1. BaAu2VSe4 (space group I222), (010) face, 7.8 Å thick film: GGA-PBEsol work function 4.60 eV
2. Al2Nb2C3 (space group C2/m): rVV10 density of states within about 0.4 eV of the Fermi level 0.371 states/eV per atom
3. Sn2Cr3Se8 (space group C2/m): r²SCAN lattice constant a 13.29 Å, lattice constant b 7.548 Å, lattice constant c 6.502 Å
4. Ca4PbTe5 (space group I4/mmm), (100) face, 9.0 Å thick film: LDA electron affinity 3.62 eV
5. MgRh2PtB (space group P4/mmm), substitutional gallium on the boron site, substituted fraction x = 1/8: r2SCAN+SOC (remark: doubtful: it includes the strain energy of another functional's geometry) substitution energy 1.61 eV
6. TiAl3, (111) film, about 11 Å thick, with Pt for the outermost Al: r²SCAN density of states within about 0.2 eV of the Fermi level 0.625 states/eV per atom
7. LaCr4Al8 (space group C2/m), Pb substituting for Al (14-fold site), 1 in 16: LDA (remark: doubtful: it includes the strain energy of another functional's geometry) substitution energy 1.12 eV
8. RuNiCu2 (space group R3m), (11-20) face, 7.7 Å thick film: GGA-PBEsol mean distance to the nearest neighbour 2.433 Å, distance between the film's outermost nuclei 6.216 Å, shortest distance between two atoms 2.398 Å
9. Sc2AgGa (space group P4/mmm): r2SCAN+D3(BJ)-ATM density of states within about 0.4 eV of the Fermi level 0.662 states/eV per atom
10. Ta2Au (space group Fmmm), substitutional zirconium on the tantalum site, 12.5% Zr-doped: HSE03 density of states within about 0.4 eV of the Fermi level 0.656 states/eV per atom
11. TiSn4Se10 (space group C2/m): HSE06+D3 volume 25.9 Å³/atom
12. W2S3Te (space group P2/m), 2D sheet, 1L: HISS (remark: doubtful) ionization potential 5.34 eV
13. Rb3As2 (space group C2/c): HISS density of states within about 0.4 eV of the Fermi level 0.789 states/eV per atom
14. LiNbO3-type ZnGeO3 (space group R3c), Zr substituting for Zn, 1 in 8: mBEEF calculated widest gap near the Fermi level 2.304 eV, calculated gap between filled and empty levels 2.304 eV
15. IrCoPt (space group I4mm), substitutional gold on the iridium site, substituted fraction x = 1/18: GGA-PBEsol (remark: doubtful) net spin moment of the cell 0.159 μB
16. Ta2CoAl3 (space group R-3m), substitutional hafnium on the tantalum site, substituted fraction x = 1/8: PET-MAD-S 1.6 (machine-learned potential) substitution energy -0.11 eV
17. fergusonite lutetium niobate (space group C2/c), substitutional germanium on the niobium site, substituted fraction x = 1/4: revPBE0 calculated widest gap near the Fermi level 4.635 eV, calculated gap between filled and empty levels 0.109 eV, net spin moment of the cell 1 μB, largest spin moment on one atom 0.270 μB
18. RuSn4 (space group Ccce), (110) face, 5.5 Å thick film: HSE calculated band gap 0.00 eV
19. ilmenite NiTiO3 (space group R-3), Mo substituting for Ti, 1 in 8: TM (remark: not the ground state; doubtful) net spin moment of the cell 14 μB, largest spin moment on one atom 1.593 μB
20. TaNbMo2C3 (space group R3m), neutral carbon vacancy (next to 3 Mo and 3 Nb), 28-atom simulation cell, with respect to the elemental phases: GGA-PBEsol formation energy -0.23 eV
21. ZrRhGa (space group P-62m), (10-10) face, 12.5 Å thick film: r2SCAN+SOC density of states within about 0.2 eV of the Fermi level 0.591 states/eV per atom
22. Ba2SrZn (space group P4/mmm), neutral antisite strontium on the barium sublattice, 32-atom simulation cell, with respect to the elemental phases: HSE (remark: doubtful: it includes the strain energy of another functional's geometry) formation energy 0.04 eV
23. V5RuSi2 (space group P-4m2), neutral Ru vacancy, 32-atom cell, from the pure elements: HSE (remark: doubtful: it includes the strain energy of another functional's geometry) formation energy 4.41 eV
24. Ti3AlN2 (space group P63/mmc), neutral Ti vacancy (6-fold site), 48-atom cell: GGA-PBEsol density of states within about 0.4 eV of the Fermi level 0.445 states/eV per atom
25. SnGe2Si5 (space group I-42m): GFN1-xTB (tight binding) calculated gap between filled and empty levels 0.123 eV
26. La6In2Sb (space group P-62m), (10-10) surface, 7.5 Å film: r²SCAN work function 3.07 eV
27. Sc6GeSe2S3 (space group C2/m), substitutional hafnium on the scandium site (site 2 of 2), substituted fraction x = 1/18: rev-vdW-DF2 (remark: doubtful: it includes the strain energy of another functional's geometry) substitution energy 1.29 eV
28. Ir2BiAsS2 (space group P21): r²SCAN bulk modulus 152 GPa
29. BaCaPt2Ga2 (space group P-3m1), substitutional magnesium on the calcium site, substituted fraction x = 1/4: GGA-PBEsol substitution energy 0.35 eV
30. Ca6Mg3Cu11AuGa9 (space group C222): GGA-PBEsol density of states within about 0.4 eV of the Fermi level 0.464 states/eV per atom
31. MgZnSe2 (space group Cm): HSE calculated widest gap near the Fermi level 2.835 eV, calculated gap between filled and empty levels 2.835 eV
32. NaCaP (space group F-43m), (110) face, 14.2 Å thick film: r²SCAN ionization potential 3.94 eV